r²SCAN+rVV10 run on tetragonal Sn(100) on top of hcp Lu(0001), fit 2 finished: interface separation energy = 2.61 J m-2, minimum interfacial distance = 2.97 Å, ΔΦ (Sn relative to Lu) = 0.479 eV
a dielectric-dependent hybrid with spin–orbit coupling run on β-In₀.₅Ga₁.₅O₃/β-Al₀.₂₅Ga₁.₇₅O₃ interface, strained to β-In₀.₂₅Ga₁.₇₅O₃ (010) finished: CBM of β-Al₀.₂₅Ga₁.₇₅O₃ relative to β-In₀.₅Ga₁.₅O₃ = 0.629 eV, calculated energy gap of β-In₀.₅Ga₁.₅O₃ = 4.45 eV, calculated energy gap of β-Al₀.₂₅Ga₁.₇₅O₃ = 5.05 eV
r²SCAN+rVV10 run on fcc Al(100) on top of rhombohedral LiCoO₂(101̄4), fit 2 finished: minimum interfacial distance = 1.83 Å, interfacial dipole shift = 0.911 eV
r²SCAN+rVV10 run on tetragonal Ca₂ZnN₂(001) on top of cubic GaAs(100) finished: interface separation energy = 1.14 J m-2, minimum interfacial distance = 1.92 Å, interfacial dipole shift = -2.89 eV
r2SCAN run on rhombohedral Li₄TaNb₃O₁₂ (R3) finished: net spin moment = 0.00 μ_B/atom
r2SCAN run on W/SiGe(100) finished: energy per unit interface area = 1.76 J m-2
r²SCAN+rVV10 run on hexagonal Mg(0001) on top of TiSi2-type RuAl₂(001) (remark: this method failed a lab check: work of separation) finished: interface separation energy = 2.09 J m-2
r²SCAN+rVV10 run on Im-3m Na(110) on Fm-3m Ac(111) finished: interface separation energy = 0.851 J m-2, minimum interfacial distance = 3.77 Å, ΔΦ (Na relative to Ac) = -0.192 eV
HSE06 with r²SCAN's spin-orbit shift run on MgPSe₃/HfS₂ heterobilayer finished: calculated energy gap of HfS₂ = 2.01 eV, calculated energy gap of MgPSe₃ = 3.04 eV
r²SCAN+rVV10 with HSE06 band edges run on Rh(001)/Li₂CO₃(001) (zabuyelite type) finished: n-type barrier height = 4.17 eV
r²SCAN+rVV10 with HSE06 band edges run on tetragonal InGaAs₂(001) [zincblende (100)]/trigonal Te(101̄0) finished: VBM of InGaAs₂ relative to Te = -0.230 eV, CBM of InGaAs₂ relative to Te = -0.0829 eV
r²SCAN+rVV10 run on rhombohedral CaPdF₆(011̄2) on top of paraelectric BaAl₂O₄(0001), fit 2 finished: interface separation energy = 1.08 J m-2, minimum interfacial distance = 1.70 Å, interfacial dipole shift = 1.05 eV
r²SCAN+rVV10 run on bcc Nb(111) on top of monoclinic Lu₂SiO₅(111̄) (remark: this method failed a lab check: work of separation) finished: interface separation energy = 1.87 J m-2
r²SCAN+rVV10 run on Zn(0001) on N-ended Ta2N(−12−11) (ε-Fe2N structure) finished: work of interfacial separation per unit area = 2.12 J m-2, contact angle = 0 degrees, interfacial distance = 1.44 Å
r2SCAN run on Ag on Ge(110) finished: energy per unit interface area = 0.832 J m-2
an estimate of the branch point (r²SCAN) run on tetragonal SrS₃ (strontium trisulfide) (P4̄2₁m) finished: branch-point energy relative to the valence band maximum = 0.67 eV
r²SCAN+rVV10 with HSE06 band edges run on orthorhombic Ca₂SiO₄(100)/hexagonal ZnO(101̄0) finished: VBM of Ca₂SiO₄ relative to ZnO = -0.445 eV, CBM of Ca₂SiO₄ relative to ZnO = 2.96 eV
r²SCAN+rVV10 with HSE06 band edges run on tetragonal NaMgAs(101)/tetragonal Pr₂O₂Te(101), fit 3 (remark: 4f levels left out) finished: VBM of NaMgAs relative to Pr₂O₂Te = 0.272 eV, CBM of NaMgAs relative to Pr₂O₂Te = -0.219 eV
r²SCAN+rVV10 with HSE06 band edges run on tetragonal Ba₂ZrO₄(001)/cubic HfO₂(111) finished: VBM of Ba₂ZrO₄ relative to HfO₂ = 0.359 eV, CBM of Ba₂ZrO₄ relative to HfO₂ = -0.463 eV
r²SCAN+rVV10 run on Im-3m K(111) on R-3m Bi2Se3(0001) finished: minimum interfacial distance = 3.20 Å, interfacial dipole shift = -2.20 eV
r²SCAN+rVV10 run on Immm RbO(011) on P63/mmc MoSe2(0001) finished: interface separation energy = 0.324 J m-2, minimum interfacial distance = 3.39 Å, interfacial dipole shift = -2.47 eV
r²SCAN+rVV10 run on I-42d AgInS2(101) on F-43m GaSb(110) finished: interface separation energy = 0.692 J m-2, minimum interfacial distance = 2.37 Å, interfacial dipole shift = 0.690 eV
r²SCAN+rVV10 run on β-Ta₂N(112̄1̄) on top of hexagonal LiPd(0001) finished: interface separation energy = 3.54 J m-2, minimum interfacial distance = 2.54 Å, ΔΦ (Ta₂N relative to LiPd) = -0.865 eV
r²SCAN+rVV10 with HSE06 band edges run on orthorhombic InPO₄(001)/hexagonal MoSe₂(0001) finished: VBM of InPO₄ relative to MoSe₂ = -0.606 eV, CBM of InPO₄ relative to MoSe₂ = 2.52 eV
r²SCAN+rVV10 run on Im-3m V(110) on Cm AlGa3N4(010) [wurtzite (11-20)], fit 2 (remark: this method failed a lab check: work of separation) finished: interface separation energy = 3.36 J m-2
r²SCAN+rVV10 run on cubic Nb₃Pt(100) on top of orthorhombic K₂S₃(010) finished: minimum interfacial distance = 2.44 Å, interfacial dipole shift = 0.372 eV
r²SCAN+rVV10 run on MoSe2 on In2Se3-oct finished: adhesion energy = 15.4 meV Å⁻², interlayer distance = 3.46 Å, dipole-induced potential step at the interface = -0.175 eV
r²SCAN+rVV10 run on cubic ScS(100) on top of cubic MgSe(100) finished: minimum interfacial distance = 2.85 Å, interfacial dipole shift = -0.210 eV
r2SCAN run on monoclinic cobalt monogermanide finished: E_form = -0.05 eV atom⁻¹
r²SCAN+rVV10 with HSE06 band edges run on BN/WTeS heterobilayer finished: CBM of BN relative to WTeS = 3.35 eV
r²SCAN+rVV10 run on fcc Pd(111) on top of monoclinic Cu₂SiS₃(010) finished: minimum interfacial distance = 2.22 Å, interfacial dipole shift = 0.333 eV
r²SCAN+rVV10 with HSE06 band edges run on cubic AlAs(100)/cubic GaAs(100), fit 2 finished: VBM of AlAs relative to GaAs = -0.613 eV, CBM of AlAs relative to GaAs = 0.0611 eV [expt.: the interface of AlAs with GaAs: valence band offset 0.45 eV (GaAs's edge is the higher, summary of experimental conduction and valence offset data); the interface of GaAs with AlAs: conduction band offset 0.29 eV (AlAs's edge is the higher, 300 K)]